Computed values

Compound & Space group & Case & Method & Workfunction [eV] \\
\hline
HfTa$_2$C & R$\bar{3}$m & (10$\bar{1}$4) facet & DFT-r2SCAN & 4.4 \\